At the HSE level, C12H9InO6 [Pmc21, No. 26] shows a computed E_gap of 3.2 eV.